Ag₃BiInSn [R3], +3% shear, axes [0001] and [1-100] / r²SCAN / density of states within about 0.2 eV of the Fermi energy: 0.344 states/eV per atom
P₄Sc₅Se [Immm] / SCAN / density of states within about 0.2 eV of the Fermi energy: 0.180 states/eV per atom
Hf2Ti2Ge3 [C2/m] / PBEsol / volume per atom: 17.4 Å³/atom
fcc V / r²SCAN / density of states within about 0.2 eV of the Fermi energy: 1.515 states/eV per atom / ⟨vF⟩: 3.634 10⁵ m/s / structural energy difference ΔE relative to the bcc phase: 236.3 meV per atom
O₄TeTl₂ [I4/mmm] / PBEsol / volumetric mass density: 8.837 g/cm^3 / mean distance to the closest neighbouring atom: 2.181 Å / lattice parameter a: 3.957 Å / mean bond length between the Tl site and its 9 nearest neighbours: 2.960 Å; vs experiment: O4TeTl2 (phase not stated): density 6.76 g/cm³ (291 K)
AsAu₂PSr₂ [P-6m2] / MACE-MPA-0 (machine-learned potential) / formation energy per atom: -0.92 eV atom⁻¹
B₃GaN₂P₂, sheet, uniaxial strain of +1% in the sheet plane, transverse to the shortest primitive vector / LAK (remark: doubtful) / valence band maximum below the vacuum level: 5.35 eV
Mg₆SeTe₅ [C2/m], ε = -3.6% along [010], all other strain components zero / r²SCAN / me*: 0.24 m_0
O₁₂Sn₃SrTi₄ [Amm2] / r²SCAN (remark: doubtful) / hole effective mass (harmonic mean over directions): 0.874 m_0
TlSe-type InGaSe2 [I4/mcm], +2.4% uniaxial strain along [110], other dimensions held / PBEsol / computed E_gap: 0.00 eV
AgSe₈W₆ [R-3] / HSE06 / density of states within about 0.4 eV of the Fermi energy: 0.363 states/eV per atom
MnNiPd₆S₈ [P2/m], -0.5% [100] uniaxial strain / r²SCAN / density of states within about 0.4 eV of the Fermi energy: 0.258 states/eV per atom / spin polarisation near the Fermi level: 4.12 % / largest atomic spin magnetic moment: 3.991 μB / strain energy: 0.125 meV per atom / uniaxial normal stress (compression negative): -0.484 GPa